Simulation summary

reaction in which HF cleaves the Ge–N bond of GeF₃-NHGe(OH)₃, a model fragment of an oxidised germanium nitride surface, in an aqueous medium, 3 further explicit waters, etchant at 1 mol/L, associative path
functional: LC-ωPBE-D3(BJ)/SMD//B3LYP-D4
remark: this method missed its lab check; in ωB97M-V/SMD it lies below a neighboring minimum, so is no barrier from that side
Gibbs free energy of the second transition state (H transfer) relative to the separated reactants at 25 °C: 9.7 kJ mol⁻¹
free energy at 25 °C of the third activated complex (2 hydrogen transfers) with the separated reactants taken as zero: 9.3 kJ mol⁻¹